compound & space group & method & electronic density of states near the Fermi level (within about 0.2 eV) [states/eV per atom] \\
\hline
TaW2Nb2 & I4/mmm & LDA (VWN) & 0.837 \\